{"compound": "N occupying one O site near the interface between (001)-oriented bixbyite In2O3 and an amorphous Al2O3 overlayer", "system": "in bixbyite In2O3, 7.2 Å from interface 1", "method": "DFT (r2SCAN)", "remark": "one site in one model; a lower electronic state wasn't relaxed; the defect moves or rebonds away from this site; an unsure charge correction; the same calculation in HSE06 missed its lab check", "ε(+5/+4) − E_VBM of bixbyite In2O3 [eV]": 0.22}